Calculations on an O atom (bonded to 3 In and 1 Zn; 3.08 Å from the defect) at an O vacancy (charge 0; the missing O was bonded to 2 In and 2 Zn; nearest metals In at 1.4 Å, Zn at 1.8 Å, In at 2.4 Å, Zn at 2.8 Å and In at 3.8 Å) in amorphous InGaZnO4 with LAK on r2SCAN geometries (remark: such values missed their lab check; a learned potential made the glass) yield a C_Q (e²qQ/h) of ¹⁷O of -2.03 MHz.